Computed values

NaMnSi2O6 (space group C2/c) was studied in r2SCAN+U, where its theoretical energy band gap equals 1.3 eV.

Within the study of adsorption in HSE06 (starting from r2SCAN's structures), a Ge₂Sb₂S₅(0001) slab (space group P3̄m1, #164) is found to have an energy of adsorption of CO from the Heyd–Scuseria–Ernzerhof (HSE06) functional of -0.01 eV.

Ca2GaPbN (space group P21/m) was studied in r2SCAN, where its ΔH_f equals -0.8 eV atom⁻¹.

Within r2SCAN0, RhHf7(P2O7)8 (space group P1) is found to have a ΔH_f of -2.8 eV atom⁻¹.

Within PBEsol, Hf₆Os₇Al₁₆ (space group Fm3̄m, #225) is found to have a rigidity modulus of 74 GPa and a Young's modulus of 194 GPa.

a LiGdTe₂(0001) slab (space group R3̄m, #166) was studied in r2SCAN, where its γ_surf equals 0.2 J m⁻².

Within derived from a search for surface states (r2SCAN), RaCaTi2O6 (space group P4/mmm) (remark: may differ on a face or cut of like energy) is found to have a surface-to-bulk band gap ratio (semilocal DFT) of 88 %.

Within r2SCAN, Ti2Ni-type Mg₂Pd is found to have an average volume per atom of 18 A^3/atom.